Computed values

Y2Ru2CP2 (C2/m) / r2SCAN meta-GGA / C11: 246 GPa / C12: 87.4 GPa / C13: 68.0 GPa / C22: 270 GPa / C23: 113 GPa / C33: 216 GPa
AgSnSe2 (No. 166) / r2SCAN meta-GGA / incompressibility: 67 GPa
YTaON2 (No. 62) / r2SCAN + spin-orbit coupling / spin splitting ΔE_VB: 0.00 meV / VB spin-splitting coefficient α: 0.00 eV Å / conduction-band spin-orbit splitting Δ_SO: 0.19 eV / conduction-band spin splitting Δ_c: 0.00 meV / conduction band spin splitting parameter α_c: 0.00 eV Å
MnP2O7 (No. 176) / r2SCAN+U / linear pressure coefficient of E_g: 40.8 meV/GPa / calculated dE_g/d ln V: -2.94 eV / calculated volume deformation potential of the minimum direct band gap: -3.63 eV / d ln M/d ln V: 0.15 / bulk modulus under hydrostatic loading: 71.9 GPa
MnNiGa2 (No. 123) / r2SCAN meta-GGA / C_abs/V of a small sphere in water (400–700 nm): 17 μm²/μm³ / C_abs/V of a small sphere in water (700–1350 nm): 7.2 μm²/μm³
CaMg3Ag4 (No. 123) / r2SCAN meta-GGA / ε″ (interband, 0.5 eV): 63 / ε″ (interband, 0.75 eV): 43 / ε″ (interband, 1 eV): 39 / ε″ (interband, 1.25 eV): 24 / ε″ (interband, 1.5 eV): 14 / ε″ (interband, 2 eV): 7.7
PtF6 (No. 62) / r2SCAN+rVV10 / mean Pt Bader volume: 10.3 Å3 / mean F Bader volume: 13.1 Å3
CsTlSnS3 (No. 2), 119Sn Mössbauer spectrum / r2SCAN+rVV10 / Sn isomer shift δ (vs. CaSnO3 or SnO2): 1.33 mm/s / Sn quadrupole splitting: -1.14 mm/s / EFG V_zz (Sn): 12.6 ×10²¹ V/m² / tin electric field gradient (EFG) asymmetry parameter: 0.77
Ti4CAs2P (P-3m1) / r2SCAN meta-GGA / ε″ (interband, 0.5 eV): 33 / ε″ (interband, 0.75 eV): 29 / ε″ (interband, 1 eV): 32 / ε″ (interband, 1.25 eV): 29 / ε″ (interband, 1.5 eV): 24 / ε″ (interband, 2 eV): 18
CaCoZn2Ga (No. 123) / r2SCAN meta-GGA / mean Ca Bader volume: 14.9 Å3 / mean Co Bader volume: 15.6 Å3 / mean Zn Bader volume: 20.5 Å3 / mean Ga Bader volume: 22.2 Å3
CaY2Zn3 (No. 123) / r2SCAN meta-GGA / real part ε_1 of the complex permittivity for 633 nm light: -3.1 / imaginary dielectric function ε_2(633 nm): 14
Hf2Cu3Au (P4mm) / r2SCAN meta-GGA / net magnetization: 0.067 T / P(E_F): 1 %
Cs3Ge2Br5Cl2 (No. 139) / r2SCAN+rVV10 shifted to the HSE06 gap / calculated absorption onset relative to the band gap: 0.00 eV / direct-transition absorption onset at α = 10 × 10⁴ cm⁻¹: 2.11 eV / direct-transition absorption coefficient α(589 nm): 10 per μm / photovoltaic efficiency limit of a 0.5 μm film from direct optical transitions: 33.2 %
9R-ZnS / r2SCAN meta-GGA / hole effective mass in the ab plane: 0.92 m_e / hole effective mass along the c axis: 1.4 m_e; vs lab value: ZnS (wurtzite, P63mc): hole mass = 1.4 m_e (along c, A valence band); ZnS (α, P63mc): hole mass = 0.5 m_e (in the basal plane)
Li2YbNb2O7 (No. 44) / r2SCAN meta-GGA / Yb 5d electron count per atom (filled states): 0.8 / Yb 5d-band center vs. E_F (occupied states): -5.74 eV / Yb 4f electron count per atom (filled states): 13.6 / Yb 4f-band center vs. E_F (occupied states): -0.64 eV / Nb 4d electron count per atom (filled states): 2.6 / Nb 4d-band center vs. E_F (occupied states): -6.71 eV
Bi2ZnTiO6 (P4mm) / r2SCAN meta-GGA / linear pressure coefficient of E_g: 10.1 meV/GPa / calculated dE_g/d ln V: -0.92 eV / calculated volume deformation potential of the minimum direct band gap: -0.50 eV / bulk modulus under hydrostatic loading: 91.6 GPa